Crystal  Symmetry  Case  Theory  Remark  Surface energy [J/m2]  measured
Cd<sub>2</sub>SeTe(11-20) surface  P3m1, #156  6.8-Å-thick slab  PET-MAD-S 1.6 (machine-learned potential)  -  0.29  -
Si<sub>2</sub>CGe(100) surface  Pmn2<sub>1</sub>, #31  5.0-Å-thick slab  LDA  -  1.52  -
TaWN<sub>2</sub>(100) surface  Pmn2<sub>1</sub>, #31  9.2-Å-thick slab  r2SCAN  doubtful: it includes the strain energy of another functional's geometry  1.37  -
Ta2NbIr  Fm-3m  (110) surface, 9.0 Å film  LDA  doubtful: it includes the strain energy of another functional's geometry  2.96  -
LaRhGe<sub>3</sub>(100) surface  I4mm, #107  6.6-Å-thick slab  r2SCAN  -  1.03  -
wurtzite InSb  P63mc  (11-20) surface, 9.4 Å film  PBE  -  0.30  -
MnZnO<sub>2</sub>(11-20) surface  P-6m2, #187  7.1-Å-thick slab  WC  not the ground state; doubtful: it includes the strain energy of another functional's geometry  1.06  -
Ga2PAs  R3m  (11-20) surface, 5.8 Å film  LDA  -  0.92  -
Pd2As  P-62m  (10-10) surface, 17.3 Å film  PET-MAD-S 1.6 (machine-learned potential)  -  0.96  -
rutile (TiO<sub>2</sub>)  -  (110) surface plane, 12.9-Å-thick slab  PBE  doubtful: it includes the strain energy of another functional's geometry  0.29  TiO2 (rutile, P42/mnm): mean surface energy 2.2 J/m² (calorimetry)
TiFe3Co2  Cmmm  (100) surface, 6.0 Å film  EAM (force field)  -  1.76  -
W<sub>2</sub>MoSi<sub>6</sub>(001) surface  C222, #21  19.8-Å-thick slab  PBE  doubtful: it includes the strain energy of another functional's geometry  2.00  -
Au<sub>2</sub>O<sub>3</sub>(010) surface  Fdd2, #43  12.8-Å-thick slab  PBE  doubtful: it includes the strain energy of another functional's geometry  1.09  -
Li<sub>2</sub>RhPtGa<sub>4</sub>(10-10) surface  R-3m, #166  3.8-Å-thick slab  AM05  doubtful: it includes the strain energy of another functional's geometry  1.19  -
HfZrO<sub>4</sub>(001) surface  P2<sub>1</sub>/c, #14  8.0-Å-thick slab  PBEsol  -  1.53  -
V<sub>2</sub>AlC MAX phase(11-20) surface  -  7.2-Å-thick slab  PBE  doubtful: it includes the strain energy of another functional's geometry  3.00  -
Ga<sub>3</sub>AlAs<sub>2</sub>Sb<sub>2</sub>(11-20) surface  P3m1, #156  10.5-Å-thick slab  PBEsol  doubtful: it includes the strain energy of another functional's geometry  0.51  -
Nb<sub>2</sub>MnSi<sub>6</sub>(001) surface  C222, #21  13.1-Å-thick slab  PBE  -  1.94  -
Co2ZnSn  P4/mmm  (110) surface, 4.3 Å film  PBE  doubtful: it includes the strain energy of another functional's geometry  0.88  -
B20 MnSi(001) surface  -  4.5-Å-thick slab  LDA  doubtful: it includes the strain energy of another functional's geometry  2.81  -
VMnP  P4/nmm  (100) surface, 8.7 Å film  PET-OMat-S (machine-learned potential)  -  2.10  -
Sr<sub>2</sub>AuC(001) surface  Cmcm, #63  5.0-Å-thick slab  MACE-MPA-0 (machine-learned potential)  -  0.42  -
Cr2C  P-3m1  (10-10) surface, 4.9 Å film  PBE  doubtful: it includes the strain energy of another functional's geometry  2.96  -
α-quartz SiO<sub>2</sub>(0001) surface  P3<sub>2</sub>21, #154  5.5-Å-thick slab  LDA  -  2.85  SiO2 (quartz, P3121): mean surface energy 0.78 J/m² (powder)
FePdSi<sub>2</sub>(001) surface  P2<sub>1</sub>, #4  14.0-Å-thick slab  r2SCAN  doubtful: it includes the strain energy of another functional's geometry  1.68  -
umangite (Cu<sub>3</sub>Se<sub>2</sub>)  -  (100) surface plane, 6.2-Å-thick slab  PBEsol  -  1.15  -
wurtzite AlP(11-20) surface  -  3.9-Å-thick slab  PBE  -  0.69  -
Nb(111) surface  -  7.6-Å-thick slab  PET-MAD-S 1.6 (machine-learned potential)  -  2.60  Nb (Im-3m): mean surface energy 2.1 J/m² (high temperature, near melting point)
Ti<sub>3</sub>CrN<sub>4</sub>(010) surface  C2/m, #12  7.4-Å-thick slab  PBEsol  -  2.78  -
Ti<sub>2</sub>C(11-20) surface  R-3m, #166  7.6-Å-thick slab  PET-MAD-S 1.6 (machine-learned potential)  -  3.17  -
NiGe(11-20) surface  R-3m, #166  8.4-Å-thick slab  LDA  -  1.02  -
La2OS2  Pnma  (010) surface, 4.1 Å film  PBEsol  -  0.64  -